Simulation summary

crystal; space group; system; theory; result
PbMgSe2; P3m1; -; PET-MAD-S 1.6 (machine-learned potential); wavenumber of the lowest-lying optical phonon at the Brillouin zone centre (negative if imaginary) -29.11 cm⁻¹
TaSbS5; I4mm; -; MACE-MPA-0 (machine-learned potential); wavenumber of the lowest-lying optical phonon at the Brillouin zone centre (negative if imaginary) -75.07 cm⁻¹
ZrSn3Te8; R-3m; -; PET-OMAD-S (machine-learned potential); wavenumber of the lowest-lying optical phonon at the Brillouin zone centre (negative if imaginary) 11.79 cm⁻¹
barium titanium ruthenium oxide Ba2TiRuO6; P4/mmm, no. 123; -; DFT (LDA); wavenumber of the lowest-lying optical phonon at the Brillouin zone centre (negative if imaginary) 107.5 cm⁻¹
Pb2SeTe; R-3m, no. 166; P = 0.5 GPa; PET-MAD-S 1.6 (machine-learned potential); wavenumber of the lowest-lying optical phonon at the Brillouin zone centre (negative if imaginary) 40.48 cm⁻¹
Na-Au compound NaAu; Fd-3m, no. 227; -; DFT (PBE); wavenumber of the lowest-lying optical phonon at the Brillouin zone centre (negative if imaginary) 57.03 cm⁻¹
In4TeSe2S; P3m1; -; PBE+D3(BJ); wavenumber of the lowest-lying optical phonon at the Brillouin zone centre (negative if imaginary) 14.67 cm⁻¹
Na2HCl; R-3m; -1.6% biaxial strain in the (0001) plane; DFT (PBEsol); "wavenumber of the lowest-lying optical phonon at the Brillouin zone centre (negative if imaginary) 138.0 cm⁻¹; average high-frequency dielectric constant 2.873"
Mo-Co-Cu compound Mo6CoCu; Pm-3, no. 200; -; EAM (force field); wavenumber of the lowest-lying optical phonon at the Brillouin zone centre (negative if imaginary) 141.6 cm⁻¹
hcp Mg; P6_3/mmc, no. 194; -; CHGNet 0.3.0 (machine-learned potential); wavenumber of the lowest-lying optical phonon at the Brillouin zone centre (negative if imaginary) 85.71 cm⁻¹
hafnium titanium tantalum nitride HfTiTa2N4; P2/m, no. 10; -; SevenNet-l3i5 (machine-learned potential); wavenumber of the lowest-lying optical phonon at the Brillouin zone centre (negative if imaginary) -87.21 cm⁻¹
Hg2SSe; Cm, no. 8; -; DFT (PBEsol); wavenumber of the lowest-lying optical phonon at the Brillouin zone centre (negative if imaginary) 19.93 cm⁻¹